| formula | space group | system | theory | remark | result | observed |
|---|---|---|---|---|---|---|
| tetragonal lanthanum oxychloride | P4/nmm | nitrogen incorporated on the oxygen sublattice (N_O), 1-in-8 replacement | DFT-PBE | - | unit-cell edge length a 4.165 Å; lattice parameter c 6.921 Å; average distance from the dopant site to its 4 nearest neighbors 2.433 Å; change in average atomic volume 0.784 % | - |
| hexagonal CoFe | P-6m2 | (11-20) face, thickness t = 7.4 Å | DFT (r2SCAN) | doubtful | work function 4.5 eV | - |
| tetragonal Pb₄SnSe₅ | I4/mmm | - | DFT-PBE | - | shear modulus (VRH average) 27.70 GPa; isotropic Young's modulus in the Voigt–Reuss–Hill (VRH) scheme 69.61 GPa; C11 82.84 GPa; C12 47.73 GPa; C13 12.26 GPa; C33 118.1 GPa | - |
| cubic Cu₄OS | P-43m | (110) face, thickness t = 6.4 Å | DFT-PBEsol | - | calculated band gap Eg 0.6 eV | - |
| orthorhombic tantalum pentoxide | Cmmm | (010) face, thickness t = 6.5 Å | DFT (LDA) | - | average nearest-neighbor distance 1.917 Å; separation of the film's two opposite outermost atomic planes 4.515 Å; shortest interatomic distance d_min 1.870 Å | - |
| Ga2NAs | P3m1 | - | r2SCAN+D4 | - | density of states N(E) averaged over approximately EF ± 0.2 eV 0.104 states/eV per atom | - |
| vanadium dioxide | - | (001) slab, thickness ≈ 7 Å | DFT (LDA) | - | density of states N(E) averaged over approximately EF ± 0.2 eV 0.544 states/eV per atom; spin polarisation of the electronic states near the Fermi level 63.91 %; highest spin magnetic moment among all atomic sites 0.904 μB | - |
| SnSe2 | I-42d | (110) surface, 8.9 Å film | DFT-PBE | - | ionization potential (IP) 6.1 eV | - |
| tetragonal Sn₃Si₄Ge₇ | I-4m2 | neutral germanium-on-silicon antisite defect (Ge_Si) (site 2 of 2), relative to the pure elements, supercell of 28 atoms | SevenNet-l3i5 (machine-learned potential) | - | formation enthalpy -0.1 eV | - |
| orthorhombic SnGeHfSiO₈ | Imm2 | - | DFT-PBEsol | - | average nearest-neighbor distance around Hf (CN = 6) 2.054 Å | - |
| scotlandite (lead sulfite) | - | (010) face, thickness t = 5.3 Å | HSE06@PBE | - | ionization potential (IP) 7.0 eV | - |
| monoclinic TiSiN₂O | Cc | - | DFT-PBEsol | doubtful | electron effective mass 4.54 m0 | - |
| SnGe | P3m1 | Si substituting for Ge (next to 4 Ge), 1 in 12 | DFT-PBE | - | unit-cell edge length a 4.374 Å; lattice parameter c 10.83 Å; average distance from the dopant site to its 4 nearest neighbors 2.544 Å; change in average atomic volume -0.688 % | - |
| tetragonal YTiGe | P4/nmm | (100) face, thickness t = 4.0 Å | MACE-MPA-0 (machine-learned potential) | - | E_surf 1.3 J/m2 | - |
| delta-titanium nitride | - | (110) face, thickness t = 4.5 Å | WC | - | density of states N(E) averaged over approximately EF ± 0.2 eV 0.541 states/eV per atom | - |
| hexagonal boron phosphide | P-6m2 | neutral native boron interstitial (Bᵢ), P-rich case, periodic cell with 36 atoms | DFT-PBE | doubtful: it includes the strain energy of another functional's geometry | formation enthalpy 2.5 eV | - |
| thortveitite-type indium germanate | C2/m | (110) face, thickness t = 16.0 Å | DFT-PBEsol | - | calculated lowest direct bandgap 1.615 eV | bulk In2Ge2O7 (C2/m): band gap 4.43 eV |
| alpha-MoB2 | P6/mmm | neutral B vacancy, 24-atom cell, B-rich | r2SCAN+rVV10 | doubtful: it includes the strain energy of another functional's geometry | formation enthalpy -0.4 eV | - |
| orthorhombic BaPd₂SbBi | Pmm2 | - | DFT-PBEsol | doubtful: it includes the strain energy of another functional's geometry | formation energy -0.7 eV per atom | - |
| orthorhombic Ti₂NbVO₈ | C222 | - | DFT-PBEsol | doubtful: it includes the strain energy of another functional's geometry | formation energy -2.8 eV per atom | - |
| rhombohedral CdZnSSe | R3m | (11-20) face, thickness t = 4.1 Å | DFT-PBEsol | - | ionization potential (IP) 5.9 eV | - |
| R8 silicon | R-3 | (10-10) face, H-terminated 8.9 Å slab | PW91 | doubtful: it includes the strain energy of another functional's geometry | E_surf with the bulk solid and H₂ molecules as reference states -0.033 J/m2 | - |
| Sc2VN3 | - | (10-10) film, about 8 Å thick ({211} on the underlying cubic axes), with Lu for the outermost Sc | DFT-PBE | - | density of states N(E) averaged over approximately EF ± 0.2 eV 0.361 states/eV per atom; spin polarisation of the electronic states near the Fermi level 48.75 %; highest spin magnetic moment among all atomic sites 0.402 μB | - |
| tetragonal Sc₂YN₃ | I4/mmm | (110) face, thickness t = 4.6 Å | DFT-PBEsol | - | E_surf 1.1 J/m2 | - |